formula, method, remark, result
A15 Nb3Te(111)/monoclinic V2O5(001) junction, r²SCAN+rVV10, -, shortest nearest-neighbor distance across the interface 1.99 Å; interface dipole potential step ΔV -3.47 eV
"ZrSi2 on Si(110), with segregated Te", r²SCAN with HSE06 band edges, this method failed a lab check: a barrier's change on adding atoms, Schottky barrier height for electrons 0.388 eV; Schottky barrier height for holes 0.731 eV